Calculations on an O atom (bonded to 2 In and 2 Zn; 3.53 Å from the defect) at an O vacancy (charge +2; the missing O was bonded to 1 In and 2 Zn; nearest metals Zn at 2.0 Å, In at 2.1 Å, Zn at 2.4 Å, Zn at 3.4 Å and Zn at 3.4 Å) in amorphous In-Zn oxide (In:Zn = 1:1) with r2SCAN (remark: such values missed their lab check; a learned potential made the glass; includes a lasting rearrangement of the glass) yield a ¹⁷O QCC (C_Q) of -3.28 MHz and an EFG asymmetry parameter η of 0.89.
Calculations on an O atom (bonded to 2 Ga and 1 Zn; 3.06 Å from the defect) at interstitial H (charge -1; as H on metal; nearest metals Zn at 1.6 Å, Zn at 1.7 Å, Zn at 2.9 Å, Zn at 3.1 Å and Ga at 3.2 Å) in amorphous Ga-Zn oxide (Ga:Zn = 1:2) with r2SCAN (remark: such values missed their lab check; a learned potential made the glass; usually not the lowest form at this charge) yield a ¹⁷O QCC (C_Q) of 3.99 MHz and an EFG asymmetry parameter η of 0.45.
With LAK on r2SCAN geometries, we obtain for an O atom (bonded to 4 Zn; 3.30 Å from the defect) at an O vacancy (charge +2; the missing O was bonded to 2 In and 2 Zn; nearest metals Zn at 2.3 Å, Zn at 2.4 Å, In at 2.5 Å, In at 2.6 Å and Zn at 2.9 Å) in amorphous indium-zinc oxide (1:3 In:Zn) (remark: such values missed their lab check; a learned potential made the glass) a ¹⁷O QCC (C_Q) of 2.29 MHz.
Calculations on an O atom (bonded to 1 In and 2 Ga; 3.02 Å from the defect) at an O vacancy (charge 0; the missing O was bonded to 3 In and 1 Zn; nearest metals In at 1.8 Å, In at 2.1 Å, Zn at 2.4 Å, In at 2.4 Å and Ga at 2.9 Å) in amorphous In-Ga-Zn oxide (In:Ga:Zn = 3:1:1) with LAK on r2SCAN geometries (remark: such values missed their lab check; a learned potential made the glass) yield a ¹⁷O QCC (C_Q) of 4.55 MHz.
Calculations on an O atom (bonded to 1 Ga and 3 Zn at 1.90 to 2.36 Å) in amorphous Ga-Zn oxide (Ga:Zn = 1:5) (defect-free, quenched sample 4) with LAK on r2SCAN geometries (remark: such values missed their lab check; a learned potential made the glass) yield a ¹⁷O QCC (C_Q) of -2.48 MHz.
With HSE06 on r2SCAN geometries, we obtain for an O atom (bonded to 3 In and 1 Ga; 3.43 Å from the defect) at an O vacancy holding one H (charge -1; as H on metal; the missing O was bonded to 3 In and 1 Ga; nearest metals In at 1.9 Å, In at 2.0 Å, Ga at 2.1 Å, In at 2.7 Å and Ga at 3.7 Å) in amorphous indium-gallium oxide (3:1 In:Ga) (remark: such values missed their lab check; a learned potential made the glass; it may ionize in a larger cell; metals trap two of the electrons, and in HSE06 such forms are almost never as stable as charge +1) a ¹⁷O QCC (C_Q) of 1.70 MHz.
With r2SCAN with semicore states, we obtain for an O atom (bonded to 4 Zn at 1.92 to 2.02 Å) in amorphous In-Ga-Zn oxide (In:Ga:Zn = 1:1:2) (defect-free, quenched sample 7) (remark: such values missed their lab check; a learned potential made the glass) a ¹⁷O QCC (C_Q) of -2.09 MHz.
With LAK on r2SCAN geometries, we obtain for an O atom (bonded to 2 In and 2 Ga; 2.45 Å from the defect) at an O vacancy holding two H (charge +2; as one H on metal and a hydroxyl; the missing O was bonded to 2 In and 2 Ga; nearest metals Ga at 1.9 Å, Ga at 2.4 Å, In at 2.5 Å, In at 3.0 Å and In at 3.4 Å) in amorphous In-Ga-Zn oxide (In:Ga:Zn = 2:3:1) (remark: such values missed their lab check; a learned potential made the glass) a ¹⁷O QCC (C_Q) of 3.37 MHz.